1. LiInF3 in P-1, (001) surface, 13.2 Å film: HSE06 work function 5.4 eV
2. Sr2Ga3 (100) in Fdd2, No. 43, t_film = 7.8 Å: PBEsol work function 2.6 eV
3. thulium monosulphide (TmS) in Fm-3m, No. 225, (001) surface plane, t_film = 5.5 Å: PBEsol work function 2.4 eV
4. Ta2Pd (100) in P4/nmm, No. 129, t_film = 8.2 Å: rVV10 work function 4.3 eV
5. Ag9Cu in P4/mmm, (110) surface, 8.1 Å film: LDA work function 4.7 eV
6. NbCo2 in P63/mmc, (10-10) surface, 4.1 Å film: PBEsol work function 4.2 eV
7. SrPd2Ga (10-10) in P63/mmc, No. 194, t_film = 3.8 Å: HSEsol work function 3.0 eV
8. Hf2InN (11-20) in R3m, No. 160, t_film = 4.8 Å: PBEsol work function 3.7 eV
9. Ta4In (100) in C2/m, No. 12, t_film = 13.5 Å: PBEsol work function 4.4 eV
10. ScNbC2 in P63/mmc, (11-20) surface, 6.4 Å film: PBEsol work function 3.6 eV
11. Ti2Nb2CN3 (110) in P4mm, No. 99, t_film = 10.8 Å: N12 work function 3.0 eV
12. La8Zn (110) in I4/mmm, No. 139, t_film = 15.1 Å: r2SCAN+SOC work function 2.9 eV